hexagonal Be3WN4 (P6_3mc, no. 186), gap: G0W0 by G0W0@r2SCAN → calculated least direct gap by G0W0, before the exciton 4.76 eV
monoclinic PbGe12Si11O48 (C2, no. 5), gap: G0W0 by G0W0@r2SCAN (remark: may be a smaller cell's indirect gap) → calculated least direct gap by G0W0, before the exciton 5.95 eV